Simulation summary

HSE06 gives neutral V_Hg (site 1 of 3) in monoclinic ZnHg3Se2Te2 in #6 (32-atom cell, from the pure elements) a defect formation energy of 1.50 eV. HSE06 gives neutral V_Se (next to 3 Cd and 1 Hg) in trigonal HgCd5S3Se3 in #156 (48-atom cell, from the pure elements) a defect formation energy of 2.18 eV. LDA predicts that neutral Cu_Ge in hexagonal CuGe in #194 (32-atom cell, Ge-rich) (remark: doubtful: it includes the strain energy of another functional's geometry) has a defect formation energy of 0.77 eV. MS2 gives neutral V_Ga (site 3 of 8) in triclinic Ga8Se3S5 in #1 (32-atom cell, from the pure elements) (remark: doubtful: it includes the strain energy of another functional's geometry) a defect formation energy of 2.50 eV. PET-OMat-S (machine-learned potential) predicts that a neutral Sn-on-S antisite (site 3 of 7) in Pb4Sn3S7 in Imm2 (28-atom cell, from the pure elements) has a defect formation energy of 2.44 eV. r2SCAN predicts that a neutral Cu interstitial in RbMg4Sb3 in P4/mmm (32-atom cell, from the pure elements) has a defect formation energy of 1.67 eV. PET-OMat-S (machine-learned potential) gives neutral V_B in tetragonal CoFeLaB2 in #119 (25-atom cell, from the pure elements) a defect formation energy of 2.41 eV. r2SCAN predicts that a neutral Pt-on-Ge antisite in Pt7Ge in Fm-3m (32-atom cell, Ge-rich) has a defect formation energy of 1.64 eV. r2SCAN+SOC gives a neutral Ta-on-Al antisite in Ta5WAl2C4 in P-3m1 (48-atom cell, from the pure elements) (remark: doubtful: it includes the strain energy of another functional's geometry) a defect formation energy of 0.73 eV. SevenNet-0 (machine-learned potential) predicts that a neutral La vacancy (8-fold site) in La5Sb3Br in P63/mcm (36-atom cell, from the pure elements) has a defect formation energy of 0.67 eV. r2SCAN predicts that a neutral As vacancy (next to 3 Al and 1 In) in InAl2As3 in Cmc21 (36-atom cell, from the pure elements) has a defect formation energy of 4.15 eV. r2SCAN+SOC gives neutral V_Zn in tetragonal Zn4CdTe5 in #82 (30-atom cell, from the pure elements) (remark: doubtful: it includes the strain energy of another functional's geometry) a defect formation energy of 2.44 eV.